First-principles data

Calculations on the point defect C_{As} in Rb2Zn2AsP in P-6m2, #187 with r2SCAN+rVV10 with HSE06 band edges yield an unpaired-spin count for q = 0 of 1 and an unpaired-spin count for q = -1 of 0.00.

With r2SCAN with HSE06 band edges, we obtain for the point defect W_{Nb} in tetragonal scheelite LuNbO4 (remark: further charges may be stable) an unpaired-spin count for q = +1 of 0.00 and an unpaired-spin count for q = 0 of 1.